Calculated properties

At the LAK + Boltzmann transport with a constant relaxation time level, Lu2Cu2In (P4/mbm) (r2SCAN structure) (remark: the same calculation in r2SCAN missed its lab check on Hall coefficients for a constant mean free path; so anisotropic that a polycrystal's value can lie far from the mean) shows an ordinary Hall coefficient R0 at 295 K in a weak field parallel to a (negative for electron-like carriers) of 2.66 ×10⁻¹⁰ m³/C, an ordinary Hall coefficient R0 in the low-field limit (T = 295 K, H ∥ c, negative for electrons) of 2.53 ×10⁻¹⁰ m³/C and a direction-averaged ordinary low-field Hall coefficient RH at 295 K (negative for electrons) of 2.61 ×10⁻¹⁰ m³/C.
At the PBEsol + Boltzmann transport with a constant mean free path level, C14 Mg2Sr (P63/mmc) (r2SCAN-optimized geometry) (remark: the same calculation in r2SCAN missed its lab check) shows an ordinary Hall coefficient R0 at 295 K in a weak field parallel to a (negative for electron-like carriers) of 9.92 ×10⁻¹⁰ m³/C, an ordinary Hall coefficient R0 in the low-field limit (T = 295 K, H ∥ c, negative for electrons) of 3.77 ×10⁻¹⁰ m³/C and a direction-averaged ordinary low-field Hall coefficient RH at 295 K (negative for electrons) of 7.87 ×10⁻¹⁰ m³/C.
At the LAK + Boltzmann transport with a constant mean free path level, orthorhombic RuTaTe4 (Pmn21) (r2SCAN-relaxed structure, a < b < c) (remark: the same calculation in r2SCAN missed its lab check; without dispersion, so weakly bound layers or chains may lie too far apart; a component's sign depends on the scattering that is assumed; so anisotropic that a polycrystal's value can lie far from the mean) shows an ordinary Hall coefficient R0 at 295 K in a weak field parallel to a (negative for electron-like carriers) of 44.7 ×10⁻¹⁰ m³/C, an ordinary Hall effect (OHE) coefficient in a weak b-axis magnetic field at 295 K (negative for electrons) of 3.13 ×10⁻¹⁰ m³/C, an ordinary Hall coefficient R0 in the low-field limit (T = 295 K, H ∥ c, negative for electrons) of -0.248 ×10⁻¹⁰ m³/C and a direction-averaged ordinary low-field Hall coefficient RH at 295 K (negative for electrons) of 15.9 ×10⁻¹⁰ m³/C.
At the HSE06 + Boltzmann transport with a constant relaxation time level, rock-salt TaC (Fm-3m) (r2SCAN-optimized geometry) (remark: the same calculation in r2SCAN missed its lab check on Hall coefficients for a constant mean free path) shows a low-field Hall coefficient R0 at T = 295 K of -1.05 ×10⁻¹⁰ m³/C.
According to PBEsol + Boltzmann transport with a constant relaxation time, OsSi (Pm-3m) (r2SCAN structure) (remark: the same calculation in r2SCAN missed its lab check on Hall coefficients for a constant mean free path; the mean Hall coefficient's sign depends on the scattering that is assumed) has a low-field Hall coefficient R0 at T = 295 K of -0.286 ×10⁻¹⁰ m³/C.
At the HSE06 + Boltzmann transport with a constant relaxation time level, cubic ZnCu2Zr3 (Fd-3m) (r2SCAN-optimized geometry) (remark: the same calculation in r2SCAN missed its lab check on Hall coefficients for a constant mean free path) shows a low-field Hall coefficient R0 at T = 295 K of -1.94 ×10⁻¹⁰ m³/C.
At the LAK + Boltzmann transport with a constant relaxation time level, D0a Ni3Mo (r2SCAN-relaxed structure, a < c < b) (remark: the same calculation in r2SCAN missed its lab check on Hall coefficients for a constant mean free path; a component's sign depends on the scattering that is assumed; so anisotropic that a polycrystal's value can lie far from the mean) shows an ordinary Hall coefficient R0 at 295 K in a weak field parallel to a (negative for electron-like carriers) of 3.12 ×10⁻¹⁰ m³/C, an ordinary Hall effect (OHE) coefficient in a weak b-axis magnetic field at 295 K (negative for electrons) of 1.44 ×10⁻¹⁰ m³/C, an ordinary Hall coefficient R0 in the low-field limit (T = 295 K, H ∥ c, negative for electrons) of 0.935 ×10⁻¹⁰ m³/C and a direction-averaged ordinary low-field Hall coefficient RH at 295 K (negative for electrons) of 1.83 ×10⁻¹⁰ m³/C.
At the r²SCAN+SOC + Boltzmann transport with a constant mean free path level, cubic Laves phase SrPd2 (Fd-3m) (r2SCAN structure) (remark: the same calculation in r2SCAN missed its lab check; the mean Hall coefficient's sign depends on the scattering that is assumed) shows a low-field Hall coefficient R0 at T = 295 K of -17.3 ×10⁻¹⁰ m³/C.
At the r²SCAN+SOC + Boltzmann transport with a constant relaxation time level, hexagonal GaZnLa (P63/mmc) (r2SCAN-optimized geometry) (remark: the same calculation in r2SCAN missed its lab check on Hall coefficients for a constant mean free path; the mean Hall coefficient's sign depends on the scattering that is assumed) shows an ordinary Hall coefficient R0 at 295 K in a weak field parallel to a (negative for electron-like carriers) of 1.72 ×10⁻¹⁰ m³/C, an ordinary Hall coefficient R0 in the low-field limit (T = 295 K, H ∥ c, negative for electrons) of 9.74 ×10⁻¹⁰ m³/C and a direction-averaged ordinary low-field Hall coefficient RH at 295 K (negative for electrons) of 4.39 ×10⁻¹⁰ m³/C.
At the r²SCAN + Boltzmann transport with a constant mean free path level, D022 Ni3Ta (I4/mmm) (r2SCAN-optimized geometry) (remark: this method missed its lab check) shows an ordinary Hall coefficient R0 at 295 K in a weak field parallel to a (negative for electron-like carriers) of 1.44 ×10⁻¹⁰ m³/C, an ordinary Hall coefficient R0 in the low-field limit (T = 295 K, H ∥ c, negative for electrons) of 0.346 ×10⁻¹⁰ m³/C and a direction-averaged ordinary low-field Hall coefficient RH at 295 K (negative for electrons) of 1.08 ×10⁻¹⁰ m³/C.
At the LAK + Boltzmann transport with a constant mean free path level, V3GeC (Cmcm) (r2SCAN structure, axes a < c < b) (remark: the same calculation in r2SCAN missed its lab check; so anisotropic that a polycrystal's value can lie far from the mean) shows an ordinary Hall coefficient R0 at 295 K in a weak field parallel to a (negative for electron-like carriers) of -0.816 ×10⁻¹⁰ m³/C, an ordinary Hall effect (OHE) coefficient in a weak b-axis magnetic field at 295 K (negative for electrons) of -0.074 ×10⁻¹⁰ m³/C, an ordinary Hall coefficient R0 in the low-field limit (T = 295 K, H ∥ c, negative for electrons) of -7.36 ×10⁻¹⁰ m³/C and a direction-averaged ordinary low-field Hall coefficient RH at 295 K (negative for electrons) of -2.75 ×10⁻¹⁰ m³/C.
According to PBEsol + Boltzmann transport with a constant relaxation time, ZrTiAs (I4/mmm) (r2SCAN structure) (remark: the same calculation in r2SCAN missed its lab check on Hall coefficients for a constant mean free path; so anisotropic that a polycrystal's value can lie far from the mean) has an ordinary Hall coefficient R0 at 295 K in a weak field parallel to a (negative for electron-like carriers) of 13.9 ×10⁻¹⁰ m³/C, an ordinary Hall coefficient R0 in the low-field limit (T = 295 K, H ∥ c, negative for electrons) of 0.386 ×10⁻¹⁰ m³/C and a direction-averaged ordinary low-field Hall coefficient RH at 295 K (negative for electrons) of 9.38 ×10⁻¹⁰ m³/C.
According to PBEsol + Boltzmann transport with a constant mean free path, tetragonal Ni2SrP2 (I4/mmm) (r2SCAN-optimized geometry) (remark: the same calculation in r2SCAN missed its lab check; a component's sign depends on the scattering that is assumed; so anisotropic that a polycrystal's value can lie far from the mean) has an ordinary Hall coefficient R0 at 295 K in a weak field parallel to a (negative for electron-like carriers) of -0.250 ×10⁻¹⁰ m³/C, an ordinary Hall coefficient R0 in the low-field limit (T = 295 K, H ∥ c, negative for electrons) of 0.438 ×10⁻¹⁰ m³/C and a direction-averaged ordinary low-field Hall coefficient RH at 295 K (negative for electrons) of -0.021 ×10⁻¹⁰ m³/C.
According to PBEsol + Boltzmann transport with a constant mean free path, hexagonal SnNiSc (P-62m) (r2SCAN-optimized geometry) (remark: the same calculation in r2SCAN missed its lab check; so anisotropic that a polycrystal's value can lie far from the mean) has an ordinary Hall coefficient R0 at 295 K in a weak field parallel to a (negative for electron-like carriers) of 1.72 ×10⁻¹⁰ m³/C, an ordinary Hall coefficient R0 in the low-field limit (T = 295 K, H ∥ c, negative for electrons) of 43.7 ×10⁻¹⁰ m³/C and a direction-averaged ordinary low-field Hall coefficient RH at 295 K (negative for electrons) of 15.7 ×10⁻¹⁰ m³/C.
According to LAK + Boltzmann transport with a constant relaxation time, D022 TiAl3 (r2SCAN-optimized geometry) (remark: the same calculation in r2SCAN missed its lab check on Hall coefficients for a constant mean free path; a component's sign depends on the scattering that is assumed) has an ordinary Hall coefficient R0 at 295 K in a weak field parallel to a (negative for electron-like carriers) of -0.216 ×10⁻¹⁰ m³/C, an ordinary Hall coefficient R0 in the low-field limit (T = 295 K, H ∥ c, negative for electrons) of 1.41 ×10⁻¹⁰ m³/C and a direction-averaged ordinary low-field Hall coefficient RH at 295 K (negative for electrons) of 0.325 ×10⁻¹⁰ m³/C.
At the PBEsol + Boltzmann transport with a constant relaxation time level, cubic AuLi2Sb (F-43m) (r2SCAN-optimized geometry) (remark: the same calculation in r2SCAN missed its lab check on Hall coefficients for a constant mean free path; the lattice has imaginary phonons at 295 K in one or more functionals) shows a low-field Hall coefficient R0 at T = 295 K of -7.99 ×10⁻¹⁰ m³/C.